{"formula": "Te4VZr", "sg": "P2/m, no. 10", "case": "2D sheet, layer count 2", "xc": "r2SCAN+rVV10", "largest local magnetic moment (spin contribution) [μ_B]": 1.816}